harmonic transition-state theory on RPBE//rev-vdW-DF2 gives the reaction CH3OH* → CH3O* + H* on N-terminated ε-TaN(10-11) a log10 k_fwd (s⁻¹) at 200 °C of 10.3, a log10 k_fwd (s⁻¹) at 300 °C of 10.7, a log10 k_fwd (s⁻¹) at 400 °C of 10.9, a log₁₀(k_−1/s⁻¹), reverse step, per site with θ = 1 for each reacting adsorbate, T = 300 °C of -2.9 and a reactive sticking coefficient at 300 °C (log10) of 0.0.
harmonic transition-state theory on RPBE//rev-vdW-DF2 predicts that SiClI* ⟶ SiCl* + I* at the Si-terminated (011) facet of PtSi (lattice constants b < a < c) has a log10 k_fwd (s⁻¹) at 200 °C of 12.3, a log10 k_fwd (s⁻¹) at 300 °C of 12.3, a log10 k_fwd (s⁻¹) at 400 °C of 12.4 and a log₁₀(k_−1/s⁻¹), reverse step, per site with θ = 1 for each reacting adsorbate, T = 300 °C of 7.3.
harmonic transition-state theory on r2SCAN+rVV10//rev-vdW-DF2 gives the reaction Ir(acac)(CO)2* + O* → Ir(CH3C(O)CC(CH3)O)(CO)2* + OH* on Ir(211) (acac: acetylacetonate) (remark: the same calculation in rev-vdW-DF2 missed its lab check on barriers) a log10 of the forward rate coefficient in s⁻¹ per surface site at 200 °C, for unit coverages of the reactants of -10.3, a log10 of the forward rate coefficient in s⁻¹ per surface site at 300 °C, for unit coverages of the reactants of -6.2, a log10 of the forward rate coefficient in s⁻¹ per surface site at 400 °C, for unit coverages of the reactants of -3.4 and a log₁₀(k_−1/s⁻¹), reverse step, per site with θ = 1 for each reacting adsorbate, T = 300 °C of -7.7.
harmonic transition-state theory on optB88-vdW//rev-vdW-DF2 gives the H-transfer step from adsorbed CHCH₂OH to the Co(0001) surface, CHCH₂OH* → CCH₂OH* + H* (remark: the same calculation in rev-vdW-DF2 missed its lab check on barriers) a log10 k_fwd (s⁻¹) at 200 °C of 11.4, a log10 k_fwd (s⁻¹) at 300 °C of 11.8, a log10 k_fwd (s⁻¹) at 400 °C of 12.1 and a log₁₀(k_−1/s⁻¹), reverse step, per site with θ = 1 for each reacting adsorbate, T = 300 °C of 7.7.
harmonic transition-state theory on rev-vdW-DF2 gives the surface reaction cyclo[C(CH)CCCHCH](ads) → CHCCHCHCC(ads) on IrSi(011) with Si termination (b < a < c setting) (remark: this method missed its lab check on barriers; the barrier may be too low, as DFT didn't follow the whole path) a log10 k_fwd (s⁻¹) at 200 °C of -6.8, a log10 k_fwd (s⁻¹) at 300 °C of -3.2, a log10 k_fwd (s⁻¹) at 400 °C of -0.7 and a decadic logarithm of the backward rate coefficient in s⁻¹ at 300 °C of 7.5.
harmonic transition-state theory on optB88-vdW//rev-vdW-DF2 predicts that the elementary step MoOCl₄* → MoOCl₃* + Cl* on NH-covered Mo(110) with 5.3 preadsorbed NH per nm² (1.12 nm² cell) (remark: the same calculation in rev-vdW-DF2 missed its lab check on clean surfaces' barriers; the layer rearranges into a higher form than its reference, and a lower one may exist; a pose with a barely broken bond is lower; an adsorbed state may be short-lived; it may split as it lands; no saddle, as the path falls straight to the products; may be too fast, as any rise to the separated fragments isn't counted) has a log10 k_fwd (s⁻¹) at 200 °C of 12.1, a log10 k_fwd (s⁻¹) at 300 °C of 12.2 and a log10 k_fwd (s⁻¹) at 400 °C of 12.2.
harmonic transition-state theory on rev-vdW-DF2 gives the reaction CHNH* → HCN* + H* on Ni(111) (remark: this method missed its lab check on barriers) a log10 k_fwd (s⁻¹) at 200 °C of 3.0, a log10 k_fwd (s⁻¹) at 300 °C of 4.9, a log10 k_fwd (s⁻¹) at 400 °C of 6.2 and a log₁₀(k_−1/s⁻¹), reverse step, per site with θ = 1 for each reacting adsorbate, T = 300 °C of 1.5.
harmonic transition-state theory on rev-vdW-DF2 gives the reaction Ru(Cp)* + O* → Ru* + cyclo[CH(O)CHCHCHCH]* on Ru(0001) (remark: this method missed its lab check on barriers; the saddle is only one stage's, and another may be higher; DFT didn't follow the whole path) a log10 of the forward rate coefficient in s⁻¹ per surface site at 200 °C, for unit coverages of the reactants of -13.4, a log10 of the forward rate coefficient in s⁻¹ per surface site at 300 °C, for unit coverages of the reactants of -9.2, a log10 of the forward rate coefficient in s⁻¹ per surface site at 400 °C, for unit coverages of the reactants of -6.2 and a log₁₀(k_−1/s⁻¹), reverse step, per site with θ = 1 for each reacting adsorbate, T = 300 °C of 4.8.